Task: estimate the r2SCAN+rVV10 result for SrCa2MgSi2 (Pmc21).
Answer: net spin moment 0.00 μB per atom

Q: What does hybrid DFT (HSE06) give for gallium(III) antimonide-I?
A: The calculated bandgap energy is 0.77 eV.
In experiments on it, the band gap is 0.7 eV (ZnS type, 298 K).